Computed values

hybrid DFT (HSE06) predicts that neutral silicon on the copper site (SiCu) in HgCu2SiSe4 (space group I-42m) (32-atom cell, μ_i = μ_i(pure element)) (remark: doubtful: it includes the strain energy of another functional's geometry) has a formation energy of 3.19 eV.
hybrid DFT (HSE06) gives a neutral zinc vacancy (VZn) (9-fold site) in Zn4Mg6Ba (space group P-6m2) (33-atom cell, μ_i = μ_i(pure element)) (remark: doubtful: it includes the strain energy of another functional's geometry) a formation energy of 0.82 eV.
mBEEF gives a neutral cadmium interstitial (Cd(i)) in ZnCd5S2Te4 (space group P3m1) (48-atom cell, μ_i = μ_i(pure element)) (remark: doubtful: it includes the strain energy of another functional's geometry) a formation energy of 2.18 eV.
AM05 gives a neutral tin interstitial (Sn(i)) in Sn2MnZr3Hf3 (space group P31m) (27-atom cell, μ_i = μ_i(pure element)) (remark: doubtful: it includes the strain energy of another functional's geometry) a formation energy of 2.54 eV.
PET-OMat-S (machine-learned potential) predicts that a neutral chlorine vacancy (VCl) in InBa3Se4Cl (space group I4/mcm) (36-atom cell, μ_i = μ_i(pure element)) has a formation energy of 3.18 eV.
DFT (r2SCAN) gives a neutral Te interstitial in Cd3Hg2ZnTe6 (space group Pm) (24-atom cell, from the pure elements) (remark: doubtful: the cell, or its vacuum, may be too small for this result) a formation energy of 1.50 eV.
r²SCAN+rVV10 predicts that a neutral magnesium vacancy (VMg) in GaMgSrGe2 (space group I-4m2) (25-atom cell, μ_i = μ_i(pure element)) has a formation energy of 1.24 eV.
hybrid DFT (HSE06) predicts that a neutral zirconium vacancy (VZr) (next to 6 N) in Zr7C2N5 (space group P-1) (28-atom cell, μ_i = μ_i(pure element)) (remark: doubtful: it includes the strain energy of another functional's geometry) has a formation energy of 3.37 eV.
DFT-PBEsol gives a neutral V vacancy (8-fold site) in V8Ni (space group I4/mmm) (27-atom cell, V-rich) a formation energy of 2.86 eV.
optPBE-vdW gives a neutral silver vacancy (VAg) in AgAu2 (space group I4/mmm) (supercell of 27 atoms, under silver-rich conditions) (remark: doubtful: it includes the strain energy of another functional's geometry) a formation energy of 0.44 eV.
DFT (r2SCAN) gives a neutral sulfur vacancy (VS) (site 3 of 4) in ZnCd5S4Te2 (space group P3m1) (36-atom cell, μ_i = μ_i(pure element)) a formation energy of 3.49 eV.
DFT-PBEsol predicts that a neutral platinum vacancy (VPt) (next to 8 Pt and 4 Ti) in GaPt6Ti (space group P4/mmm) (32-atom cell, μ_i = μ_i(pure element)) (remark: doubtful) has a formation energy of 2.07 eV.
DFT (r2SCAN) gives a neutral oxygen vacancy (VO) in Ga2Y4O (space group I4/mmm) (35-atom cell, μ_i = μ_i(pure element)) a formation energy of 6.48 eV.
DFT (r2SCAN) gives a neutral yttrium vacancy (VY) (5-fold site) in Y8CTe3S3 (space group R-3m) (30-atom cell, μ_i = μ_i(pure element)) a formation energy of 1.89 eV.
MACE-MPA-0 (machine-learned potential) gives a neutral V interstitial in Mo2VSe6 (space group Cm) (27-atom cell, from the pure elements) (remark: doubtful: it includes the strain energy of another functional's geometry) a formation energy of 0.98 eV.
r²SCAN+D3(BJ) predicts that neutral gold on the copper site (AuCu) in ZnCuAuRh (space group F-43m) (32-atom cell, μ_i = μ_i(pure element)) has a formation energy of 0.73 eV.
DFT-PBEsol gives a neutral tellurium vacancy (VTe) (site 1 of 6) in Zn4CdMgTe6 (space group P3m1) (48-atom cell, μ_i = μ_i(pure element)) a formation energy of 2.25 eV.
DFT (r2SCAN) predicts that a neutral nickel vacancy (VNi) (site 2 of 4) in Al6Ni4CoRh (space group Pmm2) (24-atom cell, μ_i = μ_i(pure element)) has a formation energy of 0.95 eV.
DFT (LDA) gives a neutral tellurium vacancy (VTe) (next to 1 Hf and 2 Zr) in ZrHf3S5Te3 (space group Pm) (24-atom cell, μ_i = μ_i(pure element)) (remark: doubtful: it includes the strain energy of another functional's geometry) a formation energy of 2.87 eV.
DFT (LDA) predicts that neutral aluminum on the hafnium site (AlHf) in Al3RuHf2 (space group R-3m) (24-atom cell, μ_i = μ_i(pure element)) (remark: doubtful: it includes the strain energy of another functional's geometry) has a formation energy of 0.91 eV.
DFT (r2SCAN) predicts that a neutral indium vacancy (VIn) in GaIn4NAs4 (space group I-4) (30-atom cell, μ_i = μ_i(pure element)) has a formation energy of 4.25 eV.
hybrid DFT (HSE06) predicts that neutral titanium on the molybdenum site (TiMo) (site 2 of 3) in Mo3TiTe8 (space group Pmm2) (24-atom cell, μ_i = μ_i(pure element)) (remark: doubtful: it includes the strain energy of another functional's geometry) has a formation energy of -0.50 eV.
DFT (r2SCAN) predicts that neutral lanthanum on the tin site (LaSn) in SnLa2Ge2 (space group P4/mbm) (30-atom cell, μ_i = μ_i(pure element)) has a formation energy of 0.10 eV.
r²SCAN+D3(BJ)-ATM predicts that a neutral O interstitial in Nb3Pd2 (space group I4/mmm) (25-atom cell, Pd-rich) has a formation energy of -3.35 eV.
SevenNet-l3i5 (machine-learned potential) predicts that neutral bismuth on the iodine site (BiI) in Bi2YbO4I (space group P4/mmm) (32-atom cell, μ_i = μ_i(pure element)) has a formation energy of 0.89 eV.
PET-OMAD-S (machine-learned potential) gives neutral platinum on the lanthanum site (PtLa) (next to 1 La, 12 Pt and 3 Zn) in ZnPt8La3 (space group Cm) (36-atom cell, μ_i = μ_i(pure element)) a formation energy of 3.15 eV.
r²SCAN+D4 predicts that neutral antimony on the indium site (SbIn) (site 3 of 3) in Al2In3AsSb4 (space group Imm2) (30-atom cell, μ_i = μ_i(pure element)) (remark: doubtful: it includes the strain energy of another functional's geometry) has a formation energy of 1.85 eV.
DFT-PBEsol gives a neutral gallium vacancy (VGa) (site 2 of 4) in Ga4In2P5Sb (space group Cm) (36-atom cell, μ_i = μ_i(pure element)) a formation energy of 3.97 eV.
BEEF-vdW gives a neutral indium vacancy (VIn) in AlIn2PAs2 (space group I-4m2) (30-atom cell, μ_i = μ_i(pure element)) (remark: doubtful: it includes the strain energy of another functional's geometry) a formation energy of 3.25 eV.
WC gives a neutral Si-on-Mo antisite (6-fold site) in Mo10Si5P (space group C2) (32-atom cell, from the pure elements) (remark: doubtful: it includes the strain energy of another functional's geometry) a formation energy of 0.54 eV.
r²SCAN+rVV10 gives neutral lanthanum on the platinum site (LaPt) (next to 1 Ir and 6 La) in Pt2CoIrLa6 (space group R3) (30-atom cell, μ_i = μ_i(pure element)) a formation energy of 3.23 eV.
hybrid DFT (HSE06) gives the neutral boron interstitial (B(i)) in Mo6NbTa5 (space group Immm) (24-atom cell, μ_i = μ_i(pure element)) (remark: doubtful: it includes the strain energy of another functional's geometry) a formation energy of 0.84 eV.